[GGA-PBE] Li3Al2GaO6 (C2/m), (010) surface, 12.8 Å film: electron affinity (EA) = 2.44 eV
[HSE06@PBE] 2H-gallium arsenide (11-20), 6.0-Å-thick slab: electron affinity (EA) = 4.24 eV; vs measured: GaAs (F-43m): electron affinity = 4.07 eV (300 K)
[GGA-PBE] Na2BrF (110) (P4/mmm, no. 123), 5.6-Å-thick slab: electron affinity (EA) = 2.18 eV
[vdW-DF-C09] zinc-blende aluminum arsenide (110) (F-43m, no. 216), 8.1-Å-thick slab: electron affinity (EA) = 4.14 eV; vs measured: AlAs (F-43m): electron affinity = 3.5 eV (300 K)
[GGA-PBE] InAl2P2As (100) (Imm2, no. 44), 6.0-Å-thick slab: electron affinity (EA) = 5.01 eV
[r²SCAN] Sc4AlGaN6 (010) (C2/m, no. 12), 13.8-Å-thick slab: electron affinity (EA) = 2.44 eV
[GGA-PBE] Li2ZrN2 (lithium zirconium nitride) (P-3m1, no. 164), (10-11) face, 5.0-Å-thick slab: electron affinity (EA) = 1.07 eV
[r2SCAN+rVV10] diamond cubic silicon (001), film thickness: 6.8 Å, termination: H: electron affinity (EA) = 3.57 eV
[HSEsol] ordered Cs0.5Na0.5F (11-20) (R-3m, no. 166), 7.6-Å-thick slab: electron affinity (EA) = 0.89 eV
[PBE0@PBE] B3 zinc oxide (110), 8.0-Å-thick slab: electron affinity (EA) = 4.18 eV; vs measured: ZnO (P63mc): electron affinity = 4.35 eV (approximate)
[RPBE] stishovite (SiO2) (P42/mnm), (110) surface, 9.0 Å film: electron affinity (EA) = 4.17 eV; vs measured: SiO2 (amorphous): electron affinity = 0.9 eV (300 K, approximate)
[LDA] Ba2PCl (11-20) (R-3m, no. 166), 6.8-Å-thick slab: electron affinity (EA) = 2.74 eV
[GGA-PBEsol] 2H-aluminum nitride (10-10), 5.4-Å-thick slab: electron affinity (EA) = 3.18 eV; vs measured: AlN (wurtzite, P63mc): electron affinity = 1.9 eV (298 K)
[LDA] MoSeTe (P6_3mc, no. 186), free-standing 2D crystal, layer count 1 (remark: doubtful): electron affinity (EA) = 4.21 eV
[GGA-PBEsol] Mg2SnO4 (Pbam), (010) surface, 14.7 Å film: electron affinity (EA) = 3.74 eV
[LAK] rock-salt magnesium oxide (110), 4.5-Å-thick slab: electron affinity (EA) = 2.94 eV; vs measured: MgO (Fm-3m): electron affinity = 0.85 eV
[GGA-PBE] ZnInAlO4 (R3m), (11-20) surface, 4.9 Å film: electron affinity (EA) = 4.46 eV
[PBE+D3(BJ)] SnZnSe2 (R3m, no. 160), free-standing 2D crystal, layer count 2 (remark: doubtful): electron affinity (EA) = 3.99 eV
[PBE+D3(BJ)] β-silicon nitride (0001), 5.8-Å-thick slab: electron affinity (EA) = 3.83 eV; vs measured: Si3N4 (amorphous): electron affinity = 2.1 eV
[GGA-PBE] zinc-blende aluminum phosphide (110), 5.8-Å-thick slab: electron affinity (EA) = 5.19 eV
[GGA-PBE] ordered Mg0.5Zn0.5Te (11-20) (R3m, no. 160), 6.6-Å-thick slab: electron affinity (EA) = 3.22 eV
[r²SCAN] AcN (actinium nitride) (P6_3mc, no. 186), (10-10) face, 3.7-Å-thick slab: electron affinity (EA) = 1.53 eV
[AM05] ordered Ge0.25Si0.75 (11-20) (R3m, no. 160), film thickness: 7.8 Å, termination: H: electron affinity (EA) = 3.42 eV
[PBE0@PBE] Ca3BN3 (110) (P4/mmm, no. 123), 12.6-Å-thick slab: electron affinity (EA) = 1.48 eV